Computed values

rhombohedral elemental antimony, +2% uniaxial deformation along [11-20] by DFT (r2SCAN) (remark: doubtful: the average over energy may be far from the value at the Fermi level itself, and can even change the other way) => average DOS within approximately ±0.2 eV of the Fermi level 0.056 states/eV per atom
trigonal GaVCGe [#156], external pressure of 4.5 GPa by revPBE (remark: doubtful) => magnetic moment per atom 0.05 μB/atom
monoclinic V₂TaNbO₈ [#12], (100) biaxial strain, ε = +3% by DFT (PBEsol) => average DOS within approximately ±0.4 eV of the Fermi level 0.550 states/eV per atom, spin polarisation in the vicinity of the Fermi level 84.30 %, largest local spin magnetic moment μ_spin 1.587 Bohr magnetons
cubic indium trifluoride (InF₃) [#221], keeping the ScF₃ lattice by vdW-DF2 => frequency of the lowest Γ-point optical mode (negative values denote imaginary frequencies) 22.80 1/cm
hexagonal Nb₄VSe₈ [#194] by hybrid DFT (HSE06) => calculated energy gap 0.00 eV
orthorhombic HfPtSi₂ [#31], (001) biaxial strain, ε = -2.4% by PET-OMAD-S (machine-learned potential) => mean atomic volume 14.9 Å³ per atom
SrNi2Ag3 [P6/mmm], +1% biaxial strain in the (0001) plane, other dimensions held by MACE-MPA-0 (machine-learned potential) => E_strained − E_unstrained 1.647 meV atom⁻¹, average in-plane stress (tensile positive) 1.325 GPa
orthorhombic SiPBr [#46] by DFT (LDA) (remark: doubtful: it relaxed to a cell whose proportions differ from the given one's by over 8%) => mean atomic volume 24.5 Å³ per atom
tetragonal BaPbSn₂O₆ [#107] by DFT (PBEsol) (remark: doubtful) => directional harmonic mean hole mass ⟨1/mh*⟩⁻¹ 1.189 mₑ
B2 HfCo [Pm-3m] by DFT (PBE) (remark: not the ground state) => average DOS within approximately ±0.2 eV of the Fermi level 0.875 states/eV per atom, average electron speed at the Fermi level 3.723 10⁵ m/s, spin polarisation in the vicinity of the Fermi level 0.14 %, Voigt–Reuss–Hill shear modulus 64.99 GPa, E_VRH 172.1 GPa, C11 248.4 GPa
trigonal ordered Si₀.₅Ge₀.₅ [#156] by DFT (LDA) => E_form 0.01 eV/atom
orthorhombic MoAg [#65] by DFT (LDA) (remark: doubtful: it includes the strain energy of another functional's geometry) => E_form 0.45 eV/atom